the Boltzmann equation for a metal (r²SCAN, scaled by Ziman's formula, with PBEsol's spin-orbit correction) gives Th2C2As (C2/m, No. 12) (spin-orbit: if heavy) a phonon-limited electrical resistivity at 77 K from the Ziman formula of 5.36 μΩ-cm.

the Boltzmann equation for a metal (r²SCAN, scaled by Ziman's formula, with PBEsol's spin-orbit correction) predicts that HfAg (P4/nmm, No. 129) has a phonon-limited electrical resistivity at 77 K from the Ziman formula of 3.38 μΩ-cm.